{"compound": "ordered In₀.₆Ga₀.₄P₀.₈Sb₀.₂", "space_group": "R3m", "method": "N12", "bulk modulus [GPa]": 66}
{"compound": "Ti₃STe₅", "space_group": "P3m1", "method": "HISS", "density of states within about 0.2 eV of the Fermi level [states/eV per atom]": 0.238}
{"compound": "ZrAsSe", "space_group": "Immm", "method": "r2SCAN meta-GGA", "remark": "without LO-TO splitting", "top optical phonon [cm⁻¹]": 247}
{"compound": "PdNi2InSb", "space_group": "P3m1", "method": "MACE-MPA-0 (machine-learned potential)", "lowest optical phonon at the zone centre (negative if imaginary) [cm⁻¹]": 73.09}
{"compound": "K₂LiAs", "space_group": "R3m", "method": "HSEsol", "remark": "without LO-TO splitting", "top optical phonon [cm⁻¹]": 286}
{"compound": "PtCoZnGa", "space_group": "F4̄3m", "method": "DFT (PBEsol)", "remark": "not the ground state", "largest spin moment on one atom [μB]": 0.489}
{"compound": "SrAsH", "space_group": "P21/m", "system": "+1.6% biaxial strain in the (010) plane, other dimensions held", "method": "DFT (PBEsol)", "lowest optical phonon at the zone centre (negative if imaginary) [cm⁻¹]": 59.29}
{"compound": "K₂LiScI₃Br₃", "space_group": "Cm", "method": "DFT-LDA", "remark": "doubtful: it includes the strain energy of another functional's geometry", "energy of formation [eV per atom]": -1.81}